{"formula": "Cu", "sg": "Fm-3m", "case": "cleavage through a sheet of Ta on Cu sites in the (111) plane, 4.52 Ta per nm² or 1 per 4 primitive cells of the plane, neutral cell, cut between atomic planes 2.06 Å apart", "xc": "DFT (r2SCAN)", "remark": "not checked against measurements", "W_sep(with Ta) − W_sep(pure) per Ta atom for rigid cleavage [eV]": 0.12, "maximum traction under rigid separation [GPa]": 23.0, "relative change in cohesive strength (peak traction) vs. the pure crystal [%]": 3.5}